{"formula": "a-InGaZnO4 obtained at a quenching rate of 3 K ps⁻¹", "case": "Zn atom (bonded to 5 O at 2.00 to 2.30 Å), defect-free, quenched sample 8", "xc": "r2SCAN", "remark": "such values missed their lab check; a learned potential made the glass", "⁶⁷Zn quadrupolar coupling constant C_Q [MHz]": -20.5, "EFG asymmetry parameter η": 0.69}